Calculated properties

Au₂CdGeTe₄ (Pmm2) / PBEsol / density of states N(E) averaged over approximately EF ± 0.4 eV 0.328 states/eV per atom / energy relative to the I-42m ordering 17.83 meV per atom
ZrTaGaC (P-6m2) / r2SCAN / density of states N(E) averaged over approximately EF ± 0.4 eV 0.363 states/eV per atom
Ti4CoCu8Al3 (P4/mmm), at 16 GPa / MS-B86bl / density of states N(E) averaged over approximately EF ± 0.4 eV 0.540 states/eV per atom / spin polarisation near the Fermi level 3.34 % / maximum spin magnetic moment on a single atom 1.568 μB
MoCrSb₄ (Cm), +1.2% biaxial strain parallel to (001) / r2SCAN / density of states N(E) averaged over approximately EF ± 0.4 eV 0.411 states/eV per atom / maximum spin magnetic moment on a single atom 3.167 μB / elastic strain energy 3.134 meV per atom / mean biaxial stress (tension positive) 1.838 GPa
AgPd₇Al₈ (Cm) / PBEsol / density of states N(E) averaged over approximately EF ± 0.4 eV 0.376 states/eV per atom
BaCoBi₂ (Cmcm), alternating spin-up and spin-down (100) planes / PBEsol / density of states N(E) averaged over approximately EF ± 0.4 eV 0.775 states/eV per atom / maximum spin magnetic moment on a single atom 0.000 μB / E − E(FM start) 4.52 meV per Co atom
SrMoFeP₂ (I-4m2), 120° spiral magnetic order / LDA / density of states N(E) averaged over approximately EF ± 0.4 eV 0.796 states/eV per atom / maximum spin magnetic moment on a single atom 1.270 μB / ΔE vs. the FM-start solution -3.641 meV per Fe atom
Au₂Cr₂O₇ (C2/m) / MS0 / density of states N(E) averaged over approximately EF ± 0.4 eV 0.373 states/eV per atom
NbV₇B₈ (C2), +1% biaxial strain parallel to (001) / v2-sregTM / density of states N(E) averaged over approximately EF ± 0.4 eV 0.366 states/eV per atom
HfZrV2Se8 (P2/m), at 3 GPa / rev-vdW-DF2 / density of states N(E) averaged over approximately EF ± 0.4 eV 0.513 states/eV per atom / spin polarisation near the Fermi level 47.89 % / maximum spin magnetic moment on a single atom 1.147 μB
TaNi (Pmma) / r2SCAN+rVV10 / density of states N(E) averaged over approximately EF ± 0.4 eV 0.844 states/eV per atom
UPdBi₂ (P4/nmm) / HSE12s / density of states N(E) averaged over approximately EF ± 0.4 eV 0.436 states/eV per atom / maximum spin magnetic moment on a single atom 2.616 μB
ReSnTeS2Se (Cm), -1.5% biaxial strain in the (010) plane / vdW-DF / density of states N(E) averaged over approximately EF ± 0.4 eV 0.404 states/eV per atom
V₂CrMo₃Mn₆ (I4mm), at 6 GPa / PBEsol / density of states N(E) averaged over approximately EF ± 0.4 eV 1.060 states/eV per atom
HfMoSe₃Te (Pm) / r2SCAN+rVV10 / density of states N(E) averaged over approximately EF ± 0.4 eV 0.356 states/eV per atom / spin polarisation near the Fermi level 68.34 % / maximum spin magnetic moment on a single atom 1.849 μB
Hf₂MoSiC₄ (P3m1), P3m1 configuration, 30% heteroatomic pairs / PBEsol / density of states N(E) averaged over approximately EF ± 0.4 eV 0.346 states/eV per atom / relative energy vs. the P3m1 ordering with 40% heteroatomic pairs 7.909 meV per atom